First-principles data

Within PBE, Cs2GeBr6 in No. 225 is found to have a calculated bandgap of 0.96 eV. AlB2O4F in Cm was studied in r2SCAN, where its volume per atom equals 8.5 Å^3/atom. V3O2F4 in Pmn21 was studied in r2SCAN+rVV10, where its calculated bandgap equals 0.19 eV. K2Li4S3 in No. 139 was studied in r2SCAN+rVV10, where its calculated bandgap equals 3.95 eV. Li2NbO3 in No. 12 was studied in r2SCAN+D4, where its net spin moment equals 0.00 μ_B/atom. YAlH6 in No. 166 was studied in r2SCAN, where its volume per atom equals 8.4 Å^3/atom. α-gadolinium(III) sulfide was studied in r2SCAN+rVV10, where its ΔH_f equals -2.39 eV/atom. Within r2SCAN, La2MnPdO6 in No. 14 is found to have a ΔH_f of -2.60 eV/atom. Ca2MgSb2 in Cmc21 (no spin) was studied in r2SCAN, where its crystal density equals 3.84 g cm⁻³ and its cohesive energy E_c equals 3.26 eV/atom. Within r2SCAN, Ni3Pb2Bi2 in R-3m is found to have a volume per atom of 23.1 Å^3/atom. Within HSE06, BaCdO2 in No. 123 is found to have a calculated bandgap of 0.00 eV. nickel beryllide in No. 221 was studied in r2SCAN+rVV10, where its ΔH_f equals -0.46 eV/atom. Within PBE, TbMg8 in No. 164 (no spin) is found to have a crystal density of 2.71 g cm⁻³ and a density of states at the Fermi level of 0.60 per eV per atom. Within r2SCAN, Na2Mn2OSe2 in No. 139 is found to have a largest local moment of 3.97 μB, a saturation magnetization of 0.00 T and an energetic preference for ferromagnetism over the lowest-lying alternative ordering of -135 meV per magnetic atom. MgSi(BO3)2 in No. 148 was studied in HSE06, where its calculated bandgap equals 7.87 eV. Within r2SCAN+rVV10, RbBr2Cl in P4mm is found to have a ΔH_f of -1.11 eV/atom. KNi5SiAs2 in P4/mmm was studied in r2SCAN, where its crystal density equals 6.16 g cm⁻³, its cohesive energy E_c equals 4.30 eV/atom and its density of states at the Fermi level equals 0.444 per eV per atom. LiV3O6(TeO3)2 in No. 2 was studied in r2SCAN, where its net spin moment equals 0.00 μ_B/atom. MgCoBO4 in No. 74 was studied in r2SCAN+U, where its crystal density equals 4.79 g cm⁻³. cubic manganese hexafluorozirconate in No. 225 was studied in r2SCAN+U, where its volume per atom equals 17.6 Å^3/atom. Within PBE, Yb7Au3 in No. 186 is found to have a crystal density of 10.22 g cm⁻³, an energy relative to competing phases of -3 meV/atom, a cohesive energy E_c of 2.70 eV/atom and a density of states at the Fermi level of 0.87 per eV per atom. ScZrNi2 in No. 38 was studied in r2SCAN, where its ΔH_f equals -0.45 eV/atom. Ti2CrAl5 in No. 139 was studied in PBE, where its bulk elastic modulus equals 107 GPa. Within an optimally tuned hybrid, Ca4OCl6 in No. 186 is found to have a calculated bandgap of 7.99 eV.